DFT results

[r2SCAN] gallium-I, (110) surface: specific surface energy = 0.73 J m-2 [measured: Ga (Cmce): mean surface energy = 0.77 J/m² (293 K)]
[r2SCAN+rVV10] trigonal AlSiTe₃ (P3̄1m, #162), (101̄3) surface: specific surface energy = 0.25 J m-2
[r2SCAN] trigonal Cu₂Cd₂In (P3̄m1, #164), (112̄0) surface: specific surface energy = 0.91 J m-2
[r2SCAN+rVV10] monoclinic ScGa₇Se₂₀ (Cm, #8), (201̄) surface: specific surface energy = 0.16 J m-2